Computed values

Cd₂Zn₂₅ [P1, #1], middle pair; r²SCAN; closest separation of the Cd atom pair 3.401 Å